According to PBEsol, BiAgAuSe3(010) in No. 11 (d_slab = 8.2 Å) has a surface formation energy of 0.21 J m-2.
According to HSE06, C replacing N (next to 4 Ti and 2 W) in W2Ti2N3 in No. 139 (site fraction 1/15) has a substitution energy of 1.06 eV.
According to MS-PBEl, a neutral O vacancy (next to 1 Cu and 2 Si) in CuGaSi2O6 in R3 (40-atom cell) has a calculated max. energy gap near EF of 1.030 eV and a calculated energy separation between the highest filled and lowest empty states of 1.030 eV.
According to HSE06, Al2Mn3B2(100) in No. 65 (d_slab = 5.7 Å) (remark: doubtful: the cells may differ in a second way, such as a distortion that only some of them made, so their differences needn't come from the stated change) has a vacuum work function of 4.11 eV.
According to r2SCAN, Pt2Co(10-10) in No. 189 (d_slab = 6.3 Å) has a near-Fermi-level density of states (DOS, window half-width ≈ 0.2 eV) of 0.967 states/eV per atom, a spin polarisation near the Fermi level of -64.33 % and a maximum local spin moment of 2.352 μ_B.
At the r2SCAN level, B replacing Zn (site 1 of 3) in ordered Cd0.25Zn0.75Se in No. 8 (site fraction 1/12) shows a substitution energy of 3.81 eV.
At the r2SCAN level, Ti2HfC(100) in No. 65 (d_slab = 6.9 Å) shows a vacuum work function of 4.12 eV.
According to HISS+SOC, LaCa2SbO6(001) in No. 14 (d_slab = 8.2 Å) (remark: doubtful: the cells may differ in a second way, such as a distortion that only some of them made, so their differences needn't come from the stated change) has a calculated min. direct gap of 5.272 eV.
According to TASK, a neutral Ti-on-Pd antisite defect in PdTiTe4 in No. 164 (calculated in a cell of 24 atoms) has a near-Fermi-level density of states (DOS, window half-width ≈ 0.4 eV) of 0.523 states/eV per atom.
At the r2SCAN level, Bi2S2Te in Fmmm shows a D_calc of 7.253 g/cc, an average nearest-neighbour interatomic distance of 2.935 Å and a mean separation ⟨d⟩ between sulfur and its 4 closest neighbors of 2.738 Å.
At the PBEsol level, Ag replacing Au in Ga2Zn2Au2Ca in No. 166 (doped with 12.5% silver) shows a near-Fermi-level density of states (DOS, window half-width ≈ 0.4 eV) of 0.368 states/eV per atom.
At the PBEsol level, Nb replacing Si in tribarium silicate in No. 140 (site fraction 1/4) shows a substitution energy of 3.43 eV.
According to LDA, Zn2In4SeS7 in Pm (remark: doubtful: it includes the strain energy of another functional's geometry) has a ΔE_mix vs. R3m ZnIn2S4 and R3m ZnIn2Se4 of -3.229 meV atom⁻¹.
According to r2SCAN, Al3Co4Ta(100) in No. 139 (d_slab = 8.2 Å) has a vacuum work function of 4.66 eV.
According to HSE06, Y4BSe2S in No. 65 has a compression modulus of 82 GPa.
At the LDA level, Mn replacing Ta in tantalum monophosphide in No. 109 (doped with 25% manganese) shows a total spin magnetic moment of the cell of 0.002 μ_B and a maximum local spin moment of 0.003 μ_B.
At the r2SCAN level, a neutral In vacancy (site 5 of 7) in In7GaP7Sb in Cm (32-atom cell) (remark: doubtful: the moment doesn't fit the electron count, so bands are partly filled on this k-mesh) shows a total spin magnetic moment of the cell of 1.998 μ_B and a maximum local spin moment of 0.377 μ_B.
At the r2SCAN level, BiAu(110) in No. 225 (d_slab = 6.2 Å) (remark: doubtful: the k-mesh, or the interpolation on it, may be too coarse) shows a vacuum work function of 4.38 eV.
According to r2SCAN+SOC, Pd2SnSe3 in P-3 has a near-Fermi-level density of states (DOS, window half-width ≈ 0.4 eV) of 0.487 states/eV per atom.
At the optB88-vdW level, Cu replacing Rh (site 2 of 3) in AgRh4La2As3 in No. 21 (site fraction 1/12) (remark: doubtful: it includes the strain energy of another functional's geometry) shows a substitution energy of 0.95 eV.
According to WC, a neutral P vacancy in BaZn2GaP in I4mm (25-atom cell) has a near-Fermi-level density of states (DOS, window half-width ≈ 0.4 eV) of 0.272 states/eV per atom.
According to TASK, WTi(010) in No. 67 (d_slab = 4.5 Å) has a near-Fermi-level density of states (DOS, window half-width ≈ 0.2 eV) of 1.426 states/eV per atom.
According to r2SCAN, Hg replacing In in a sheet of InSbO3 (site fraction 1/6) has a total spin magnetic moment of the cell of 1 μ_B and a maximum local spin moment of 0.070 μ_B.
At the N12 level, Au replacing Nb in niobium tetratelluride in No. 15 (site fraction 1/6) (remark: doubtful: it includes the strain energy of another functional's geometry) shows a substitution energy of 3.05 eV.